| Compound | Symmetry | Case | Theory | Result |
|---|---|---|---|---|
| SrCu4In | F-43m, cubic | fixed CaCu4In cell | PBEsol | electronic density of states near the Fermi level (within about 0.2 eV) 0.455 states/eV per atom; directionally averaged bare plasma frequency 4.714 eV; directionally averaged resistivity–mean free path product 12.43 10⁻¹⁶ Ω m² |
| V6IrNi | Pm-3, cubic | - | r2SCAN | electronic density of states near the Fermi level (within about 0.2 eV) 0.960 states/eV per atom |